Simulation summary

We ran optB88-vdW//r2SCAN+rVV10 on the reaction HfCp(NMe2)3 → C11H22HfN3* + H* (by C-H scission; HfCp(NMe2)3 = (cyclopentadienyl)tris(dimethylamido)hafnium) at a full inhibitor layer of hexafluoroacetylacetone (enol) (bound by Hhfac → C5HO2F6* + ½ H2; 2.5 per nm²) on bare Ru(0001) (1.57 nm² cell) (remark: not checked against measurements; a product has no bond to the surface, and might desorb; the inhibitors move aside, over an unknown barrier) and found that its E(adsorbed products) − E(separated reactants) is -1.46 eV.
We ran RPBE//rev-vdW-DF2 on the elementary step (CH3)3CN* + * → CH3C(CH2)(CH3)N* + H* on Mo(321) (remark: not checked against measurements) and found that its energy of reaction with all species adsorbed separately is -0.28 eV.
We ran HSE06-D3(BJ)//r2SCAN+rVV10 on the reaction SiH2Cl2(g) → SiH2Cl* + Cl* (dissociative adsorption; the two halves go to facing atoms of two dimer rows) at whichever two nearby dimer atoms give the lowest path (bare Si and bare Si) on clean 2×1 reconstruction of Si(001), using a four-dimer slab cell (1.18 nm² surface cell) (remark: not checked against measurements; a state with two lone dangling bonds may have a lower, spin-polarized form; its electronic state is in doubt) and found that its E_rxn (product vs. separated reactants) is -2.19 eV.
When the reaction Hf-O-H* + TiCl4 → Hf-O-TiCl3* + HCl (next cycle's ligand exchange; following O-H* + HfCl4 → O-HfCl3* + HCl and then O-HfCl3* + H2O → O-HfCl2(OH)* + HCl and then O-HfCl2(OH)* + H2O → O-HfCl(OH)2* + HCl and then O-HfCl(OH)2* + H2O → O-Hf(OH)3* + HCl; the grafted Hf is bonded to one O and one OH of the surface) on α-cristobalite SiO2(101) terminated by 4.9 non-geminal single silanol groups per nm² (1.63 nm² surface cell) is calculated with HSE06-D3(BJ)//r2SCAN+rVV10 (remark: not checked against measurements; other bonds change too), the net reaction energy including product desorption, from separated reactants to separated products is -0.27 eV, the reaction energy from separated reactants to adsorbed products, before desorption is -0.53 eV and the product desorption energy is 0.26 eV.
We ran r2SCAN+rVV10//rev-vdW-DF2 on CHCHC* dissociation to CHCC* + H* over ε-TaN(10-11) with N termination (remark: not checked against measurements) and found that its energy of reaction with all species adsorbed separately is -0.29 eV.
When H2_ad → 2 H_ad on Ir(111) with a preadsorbed Si layer of 16.5 atoms nm⁻² (surface cell area 1.03 nm²) is calculated with optB88-vdW//rev-vdW-DF2 (remark: not checked against measurements; the surface itself rearranges; the layer has a lower arrangement that the search missed; the layer is metastable), the energy of reaction with all species adsorbed separately is -1.06 eV.